According to r²SCAN+rVV10, MoOCl4 adsorbed on a full inhibitor layer of bis(dimethylamino)dimethylsilane (bound by SiMe2(NMe2)2 → SiC6H17N2* + ½ H2; 2.0 per nm²), less one molecule per cell, on clean molybdenum (110) surface (surface cell area 1.54 nm²) has a closest O···Mo contact, O of the molecule to Mo of the surface of 2.04 angstrom, a smallest adsorbate–substrate Mo–Mo separation of 2.56 angstrom, a vertical position of the precursor's Mo atom relative to the topmost non-hydrogen atom of the unperturbed layer, positive above of -2.7 angstrom and a Bader charge of the adsorbate of -2.57 e.